DFT results

compound; symmetry; case; functional; calculated bandgap energy [eV]; observed
delafossite copper aluminum oxide; R-3m, no. 166; +1.6% biaxial strain in the (0001) plane; GW (G0W0@PBE); 3.2; -
Pb3CdSe2Te2; R3m, no. 160; -; PBE; 0.6; -
Ag2CdPb; Fm-3m; -; PBE; 0.0; -
SiO2 (silica); C2/c, no. 15; -4.5% uniaxial strain along [010], other dimensions held; GLLB-SC; 10.0; unstrained SiO2 (hexagonal, P3121): band gap 8.9 eV (direct)
TiMoCN; P3m1, no. 156; +0.5% uniaxial strain along [1-100]; PBE; 0.0; -
Bi5Sb3Te12; Pm, no. 6; -; r2SCAN+rVV10; 0.7; -
CuPt-ordered InGaP2; R3m; +2% biaxial strain in the (0001) plane, other dimensions held; LDA; 0.4; unstrained InGaP2 (R3m): band gap 1.8 eV (spontaneously ordered sample, approximate value)
Sn7Ge2Si7; P3m1, no. 156; at 2 GPa; r²SCAN; 0.0; -
Ga2SeS; -; sheet, +2% uniaxial strain along a shortest lattice vector, other dimensions held; HSE06; 2.7; -
SrAl4O7 (strontium dialuminate); C2/c, no. 15; -3.6% uniaxial strain along [100]; HSE06@PBE; 5.6; SrAl4O7 (C2/c): optical gap 5.11 eV (powder, doped with 15% Dy3+, combustion synthesis, UV absorption)
RbCdF3 (rubidium cadmium fluoride); Pm-3m, no. 221; on the lattice of RbMnF3; WC; 3.1; -
Mg4SSe2Te; Amm2, no. 38; -; LDA; 1.6; -
Nb3WO8; Cmmm; at 9 GPa; PBEsol; 0.0; -
4H-silicon carbide; -; at 4 GPa; PBEsol; 2.1; SiC (4H, P63mc) at ambient pressure: band gap 3.1 eV (298 K)
Ga2NCl; Pmn21; -; LDA; 1.8; -
K2NiF4-type dicalcium silicate; -; -; GW (G0W0@PBE); 6.8; -
Y4AsO4Cl; P2/m, no. 10; -1% uniaxial strain along [010]; PW91; 0.9; -
MgAlCH; P4/mmm, no. 123; +1.5% uniaxial strain along [110]; PBE; 0.0; -
In3Ga2P3As2; R3m; at 1 GPa; B3LYP; 1.2; -
InAl2P3; Pmm2, no. 25; -1.2% biaxial strain in the (010) plane; HSE06@PBE; 2.1; -
GaTe (gallium telluride); -; two-dimensional (2D) nanosheet, +6% uniaxial strain in its plane, at right angles to a shortest lattice vector, other dimensions held; PW91; 1.0; -
SnNbMoSe6; P3m1, no. 156; at 2 GPa; SCAN; 0.0; -
Si2CGe; P-4m2, no. 115; +2% biaxial strain in the (001) plane; GFN1-xTB (tight binding); 0.0; -
Si5C3; Cm, no. 8; +0.75% shear strain between [001] and [010]; LDA; 0.0; -